First-principles data

hexagonal BiFS in P6$_3$mc
functional: PET-MAD-S 1.6+D3(BJ) (machine-learned potential)
bulk modulus K: 53 GPa

bridgmanite (magnesium metasilicate)
functional: MACE-MPA-0 (machine-learned potential)
bulk modulus K: 236 GPa
measured: bulk modulus = 266 GPa (perovskite, 300 K)

KTlCdSnS4 in I222
functional: PBEsol
bulk modulus K: 29 GPa

tetragonal Cr$_2$FeGaN in P4/mmm
functional: r2SCAN
remark: doubtful
bulk modulus K: 100 GPa

orthorhombic CaO$_3$Zn$_2$ in Pmmn
functional: PET-OMat-S (machine-learned potential)
bulk modulus K: 109 GPa

zinc blende strontium monoxide
functional: r2SCAN
remark: doubtful
bulk modulus K: 66 GPa
measured: SrO (Fm-3m): bulk modulus = 87.3 GPa (298 K, adiabatic)

trigonal As$_2$Bi$_4$Se$_3$ in P$\bar{3}$m1
functional: MACE-MPA-0+D3(BJ) (machine-learned potential)
bulk modulus K: 43 GPa

cubic IrNbPb in F$\bar{4}$3m
functional: HSE06
bulk modulus K: 181 GPa

Zn7Se6Te in R3m
functional: Stillinger-Weber (force field)
bulk modulus K: 72 GPa

tetragonal Al$_2$Co$_2$FePtTi$_2$ in P$\bar{4}$m2
functional: r2SCAN
remark: doubtful
bulk modulus K: 185 GPa

Ca2CoPt3 in C2/m
functional: PET-OMat-S (machine-learned potential)
bulk modulus K: 114 GPa

orthorhombic Cd$_2$HgTe$_3$ in Imm2
functional: Stillinger-Weber (force field)
bulk modulus K: 42 GPa